Calculated properties

compound  case  functional  remark  mean Bader charge after the modification (surface Ni bonded to 1 O of the added atoms) [e]
initially clean NiAl(110) after adsorption of 26.0 O atoms per nm²  0.92 nm² cell  r2SCAN+rVV10  a rebuilt layer, which a real surface needn't reach  -0.02